{"compound": "gas-phase reaction SiH3OH → SiH2O + H2", "method": "transition-state theory on r²SCAN-D4//PBE0-D3(BJ) with Lindemann falloff", "remark": "the same calculation in ωB97M-V missed its lab check on main-group rates", "log₁₀ of the unimolecular rate constant k_uni (s⁻¹) at 300 °C in 100 Pa of N₂": -10.7}
{"compound": "β-silicon nitride", "system": "Mn-for-Si substitution, charge +1, spin 1, about Cs symmetry, nucleus: Si with 4 N at 1.72 to 1.76 Å, 3.09 Å from the atom with the most spin, mean of 2 alike", "method": "r²SCAN on HSE06 geometries", "remark": "the isotropic part lacks core polarization", "²⁹Si a_iso [MHz]": -7.93, "axial component b of the ²⁹Si hyperfine tensor (A∥ = a + 2b) [MHz]": -0.96}
{"compound": "rhodium metal (Rh)", "space_group": "Fm3̄m, No. 225", "system": "randomly distributed substitutional P on Rh sites, concentration of 2.9 per 100 host sites, no thermal vibrations, isotropic average", "method": "PBEsol + Kubo-Greenwood", "remark": "not checked against measurements", "residual (zero-temperature) resistivity [micro-ohm cm]": 11.7, "residual electrical resistivity normalized by defect concentration [μΩ cm per % of sites]": 4.1}
{"compound": "the aqueous cleavage of the Si-F bond of Si(OSiH3)3-F (a cluster model of fluorinated SiO2) by water (helped by HF)", "system": "3 further explicit waters, etchant at 1 mol/L, associative path", "method": "B3LYP-D4/C-PCM", "remark": "this method missed its lab check", "ΔG at 25 °C from the lower to the upper of the two points defining the ωB97M-V barrier [kJ/mol]": 84.5}
{"compound": "amorphous InGaZnO₄ quenched at 270 K/ps", "system": "H atom (neighbours Ga at 1.65 Å (which has 3 O), Zn at 1.83 Å (3 O); nearest O at 2.71 and 2.78 Å) at an O vacancy holding two H (charge 0; as two H on metals; the missing O was bonded to 1 In, 1 Ga and 2 Zn; nearest metals Ga at 1.9 Å, Zn at 2.1 Å, Zn at 3.1 Å, In at 3.3 Å and In at 3.4 Å)", "method": "LAK on r²SCAN geometries", "remark": "such values missed their lab check, which had only other elements; a learned potential made the glass; includes a lasting rearrangement of the glass", "²H quadrupole coupling C_Q (eQV_zz/h) [MHz]": 0.081, "EFG asymmetry parameter η": 0.09}
{"compound": "silicon (Si)", "system": "substitutional N atom, [defect] = 1×10²⁰ cm⁻³, q = +1, ignoring scattering from mobile carriers", "method": "PBEsol (partly with r²SCAN force constants) + T-matrix and Boltzmann transport", "remark": "the same calculation in r2SCAN missed its lab check on dopants that give free carriers", "κL (300 K, defect mass perturbation only) [W/m-K]": 122, "phonon thermal conductivity at 300 K with defect-induced force-constant changes but no mass difference [W/m-K]": 104}
{"compound": "polar Pca2₁ phase of ZrO₂ with 12.5 cat.% Gd and compensating vacancies on 3.12% of O sites", "system": "cell and ions relaxed to zero stress, single Zr₂₈Gd₄O₆₂ SQS cell, single-domain state, 1 along the long axis, 3 along P measured from the fluorite phase", "method": "HSE06", "remark": "not checked against measurements; a more distorted form of the stress-free polar phase is lower", "piezoelectric charge constant d33 [pm/V]": -1.1, "piezoelectric charge constant d31 [pm/V]": -1.1, "piezoelectric charge constant d32 [pm/V]": -2.1, "piezoelectric charge constant d15 [pm/V]": -0.8, "piezoelectric charge constant d24 [pm/V]": 10.2, "d33,f of a substrate-clamped film along the c axis [pm/V]": -2.09}
{"compound": "bare Ru(0001)", "system": "reaction HfCp(NMe2)3 → C11H22HfN3* + H* (by C-H scission; HfCp(NMe2)3 = (cyclopentadienyl)tris(dimethylamido)hafnium) at a full inhibitor layer of hexafluoroacetylacetone (enol) (bound by Hhfac → C5HO2F6* + ½ H2; 2.5 per nm²), less one molecule per cell,, 1.57 nm² cell, gas at 10 Pa", "method": "transition-state theory on optB88-vdW//r²SCAN+rVV10", "remark": "not checked against measurements; with estimated vibrations", "Arrhenius activation energy for reaction from the adsorbed state (250 °C) [eV]": 0.79, "log10 of the forward rate constant from the adsorbed state (s⁻¹) at 250 °C": 5.5, "log10 of the reactive sticking probability at 250 °C": 0.0}
{"compound": "polar orthorhombic (Pca21) Hf0.5Zr0.5O2 with La on 6.25% of the cation sites, Ge on 3.12% of the cation sites and compensating vacancies on 1.56% of the O sites", "system": "stress-free, one quasi-random Zr15Hf14La2GeO63 cell", "method": "r²SCAN+rVV10", "mean strain-clamped static permittivity, electronic plus ionic": 24.0, "clamped static relative permittivity along a (long axis)": 20.3, "static dielectric constant along b at fixed strain": 25.9, "low-frequency dielectric constant along [001], the polar axis, at constant strain": 25.9}
{"compound": "the gas-phase ligand exchange SiCl4 + Al(CH3)3 → SiCl3CH3 + Al(CH3)2Cl", "method": "transition-state theory with Eckart tunneling on ωB97M-V//ωB97X-D3(BJ)", "remark": "not checked against measurements", "log10 of the high-pressure-limit rate constant (cm³ molecule⁻¹ s⁻¹) at 100 °C": -25.8, "log10 of the high-pressure-limit rate constant (cm³ molecule⁻¹ s⁻¹) at 200 °C": -23.5, "log10 of the high-pressure-limit rate constant (cm³ molecule⁻¹ s⁻¹) at 300 °C": -21.9, "log10 of the high-pressure-limit rate constant (cm³ molecule⁻¹ s⁻¹) at 400 °C": -20.8}
{"compound": "interstitial O in amorphous In-Ga-Zn-O with an In:Ga:Zn atomic ratio of 1:1:2", "system": "at a site where it rests at charge 0 as a peroxide ion, with O bonded to Ga at 1.90 Å, In at 2.47 Å, and O bonded to Ga at 1.89 Å, Zn at 2.03 Å, Fermi level at the conduction band minimum, against ½O2", "method": "r2SCAN", "remark": "a learned potential made the glass; not checked against measurements, and a related check on crystals missed; one site in one model; includes a lasting rearrangement of the glass", "defect formation energy, q = -2 [eV]": -0.41}
{"compound": "clean (110) surface of molybdenum", "system": "S atom (in CH3OS; bonded to O and C, and to 2 Mo of the surface) of reacted MeSO3H (split into CH3OS (on Mo), O (on Mo) and OH (on Mo)), coverage = 0.89/nm2", "method": "PBEsol ΔSCF on r²SCAN+rVV10 geometries", "remark": "its lab check passed, but had no case like this; other products may be lower", "S 2p3/2 core-electron binding energy (CEBE) from EF on a scale anchored to one measured line [eV]": 164.37}
{"compound": "[Sn(C₂O₄)(H₂O)₂](aq)", "system": "seesaw, singlet, ligand bound by 2 carboxyl O; ligand, in any protonation state: oxalate", "method": "B3LYP-D4/C-PCM with 12 explicit outer waters", "mean Sn–O_carboxyl distance [Å]": 2.218, "d_avg(Sn–OH₂) [Å]": 2.437, "total number of HBs donated to the outer solvating waters": 4, "hydrogen-bond number NHB (donor: outer waters, acceptor: solute)": 4}
{"compound": "unsupported 6-cation-layer HfO₂ (101) slab cleaved from the tetragonal P42/nmc phase", "system": "orientation referred to a 3.6 Å × 3.6 Å × 5.2 Å cell, uncovered faces, each 45 Å² cell containing 1 Mg in place of central-layer Hf plus 1 O vacancy", "method": "r²SCAN on r²SCAN+rVV10 geometries", "remark": "not checked against measurements; includes the doped film's leaving its phase", "solution energy (taking up rock-salt MgO and giving off monoclinic HfO2) [eV per Mg]": -0.231, "unsigned change in vacuum-level step relative to the undoped film [eV]": 0.14}
{"compound": "silyl-transfer reaction MoCl₄ + SiHCl₃ → Mo(SiCl₃)Cl₃ + HCl in the gas phase", "method": "ωB97M-V//ωB97X-D3(BJ)", "remark": "not checked against measurements", "enthalpy change from reactants to products at 298 K [kJ/mol]": 67.1, "reaction Gibbs energy ΔrG at 100 °C and 1 bar [kJ/mol]": 74.3, "reaction Gibbs energy ΔrG at 200 °C and 1 bar [kJ/mol]": 77.2, "reaction Gibbs energy ΔrG at 300 °C and 1 bar [kJ/mol]": 80.0, "reaction Gibbs energy ΔrG at 400 °C and 1 bar [kJ/mol]": 83.0}
{"compound": "cleavage of the GeF–I bond in gas-phase GeFI", "method": "r²SCAN-D4//ωB97X-D3(BJ)", "remark": "not checked against measurements", "bond dissociation energy D_0 [eV]": 2.97}